First-principles data

Formula & System & Functional & Remark & Result \\
\hline
Ni3Sn4(001) [C2/m] on BaHI(001) [P4/nmm] & - & r2SCAN+rVV10 & this method failed a lab check: work of separation & work of separation per unit area 0.30 J/m^2 \\
amorphous SiO2/largely crystalline HfO2 with an oxide layer whose cations are 75% Ba and 25% Tb & - & DFT (r2SCAN) & a learned potential made the glass & gate threshold voltage shift -1.059 V; increase in stack thickness 3.014 Å; ΔE per cation vs. crystalline oxide -1.129 eV \\
TiGa3/AlGaSb2(110) & - & r2SCAN with HSE06 band edges & this method failed its lab check & n-type Schottky barrier 0.40 eV; p-type Schottky barrier 0.45 eV \\
NdPt2(110) [Fd-3m]/Li3N(10-10) [P6/mmm] stack & - & r2SCAN+rVV10 with HSE06 band edges & this method failed a lab check: a barrier's change between two metals on one substrate; 4f levels left out & n-type Schottky barrier 0.26 eV; p-type Schottky barrier 1.74 eV \\
I-42d AgGaS2(101) on F-43m TiPtGe(100) & - & r2SCAN+rVV10 & - & work of separation per unit area 1.64 J/m^2; shortest nearest-neighbour distance across the interface 2.31 Å; dipole potential step across the interface 0.75 eV \\
Ge in place of Al or Ga at the interface of Al0.25Ga0.75N on GaN(0001) & 2.85×10¹⁴ per cm² & hybrid DFT (HSE06) & - & segregation energy E_seg from the GaN interior 0.04 eV; segregation energy E_seg from the Al0.25Ga0.75N interior -0.03 eV; partition energy in Al0.25Ga0.75N relative to GaN 0.07 eV \\
Ag(111)/TiO2(101) (rutile structure) & - & r2SCAN+rVV10 & this method failed a lab check: a work of adhesion's change between two substrates & interface separation energy 0.75 J/m^2; effective work of adhesion min(W_sep, 2γ_metal) 0.75 J/m^2; contact angle (CA) 113 degrees \\
Zr2Rh/4H-SiC(0001) & - & r2SCAN with HSE06 band edges & this method failed its lab check & n-type Schottky barrier 1.17 eV; p-type Schottky barrier 1.96 eV \\